{"formula": "hexagonal Mo3Ru3GeP2", "sg": "P-62m, hexagonal", "xc": "the learned potential PET-MAD, at its own relaxed structure and not DFT's", "V0 (MLIP-relaxed structure) [Å³ per atom]": 13.94, "formation energy ΔEf with structures relaxed and evaluated by a machine-learned interatomic potential [eV atom⁻¹]": -0.358, "energy relative to competing phases from a machine-learning potential at its own optimized geometries [meV atom⁻¹]": 84}
{"formula": "tetragonal TlCu2InSe4", "sg": "I-42m, tetragonal", "xc": "HSE06 with spin-orbit coupling", "calculated band gap Eg [eV]": 0.1}